## D03 Ta3W (Fm-3m)
DFT-HSE06 results
remark: doubtful: it includes the strain energy of another functional's geometry
ΔHf: -0.04 eV per atom

## BaI6In2Sr (R3, no. 146)
DFT-PBEsol results
ΔHf: -1.35 eV per atom

## AgHfInS3 (Cmcm, no. 63)
PET-OMat-S (machine-learned potential) results
ΔHf: -0.90 eV per atom

## Ag2As2CuFeO8 (P-4, no. 81)
DFT-r2SCAN results
ΔHf: -1.02 eV per atom

## Mg2CdZn2Se5 (I-4m2)
DFT-r2SCAN results
ΔHf: -1.06 eV per atom

## Br4CuGa (I-4, no. 82)
DFT-r2SCAN results
ΔHf: -0.90 eV per atom

## ordered In0.5Al0.5Se (Pnma, no. 62)
LAK results
remark: doubtful: it includes the strain energy of another functional's geometry
ΔHf: -0.73 eV per atom

## Ag2GeO3 (silver metagermanate) (Cmc2_1, no. 36)
DFT-HSE06 results
remark: doubtful: it relaxed to a cell whose proportions differ from the given one's by over 8%
ΔHf: -0.91 eV per atom

## Se4Te2Zr3 (C2/m, no. 12), 2D form, 1 monolayer
PET-MAD-S 1.6 (machine-learned potential) results
remark: doubtful: it includes the strain energy of another functional's geometry
ΔHf: -1.39 eV per atom

## AuSe3SrY (Cmcm, no. 63)
DFT-HSE06 results
ΔHf: -1.66 eV per atom

## ordered Mg0.4Cd0.6O (Imm2, no. 44)
SevenNet-0 (machine-learned potential) results
ΔHf: -1.67 eV per atom

## alpha-trizinc divanadate
DFT-HSE06 results
ΔHf: -2.02 eV per atom